DFT results

We ran PBEsol on HSE06 geometries on Ga on As's site next to Ga on As's site in zinc-blende GaAs in F-43m (charge -1, spin 1/2, about C1 symmetry, nucleus: As with 4 Ga at 2.45 to 2.47 Å, 3.99 Å from the atom with the most spin) (remark: sensitive to the k-mesh) and found that its quadrupole coupling eQVzz/h of ⁷⁵As is -9.86 MHz and its net spin on the atom (in its Voronoi cell) is 0.042 electrons.